DFT results

Task: estimate the PBEsol result for Pb at the Al position (PbAl) (site 1 of 6) in Al6Cu3Ru (P3m1, No. 156) (1-in-18 replacement).
Answer: mean density of states in a window of roughly ±0.4 eV centred on EF 0.228 states/eV per atom

Task: estimate the AM05 result for a neutral Co-on-Ta antisite (CoTa) in CoTaSi (Pnma, No. 62) (24-atom supercell).
Answer: mean density of states in a window of roughly ±0.4 eV centred on EF 0.638 states/eV per atom, degree of spin polarisation around EF -2.57 %, cell spin magnetic moment 1.637 μB and largest local spin magnetic moment μ_spin 1.023 μB

Q: What does rev-vdW-DF2 give for ordered Al0.5Ga1.5Te5 (Cm, No. 8)?
A: The Ga2Te5–Al2Te5 mixing energy (Cmc21 endmembers as reference) is 1.048 meV atom⁻¹.

Q: What does rev-vdW-DF2 give for Ti3Br2Cl4 (P1, No. 1) (remark: doubtful: it relaxed to a cell whose proportions differ from the given one's by over 8%)?
A: The formation energy per atom is -1.6 eV atom⁻¹.